Within r²SCAN+rVV10, the ligand transfer F* + SiI4 → I* + SiFI3, which hands I to a top Hf atom (originally bonded to 6 F) on HfF₄(100) (simulation cell with a 1.52 nm² cross-section parallel to the surface) (remark: the product has a lower form) is found to have a bond length of the newly formed I–Hf bond in the product state of 2.71 Å.